Simulation summary

Al1 Ga1 O6 Sc2 [R3, No. 146]
functional: LDA
mixing energy relative to ScAlO3 and ScGaO3 in the R3c structure: 5.860 meV atom⁻¹